Crystal & Space group & Theory & Mean distance between the palladium site and the 10 closest atoms [Å] \\
\hline
Pt3PdGe4 & Pm & r²SCAN & 2.749 \\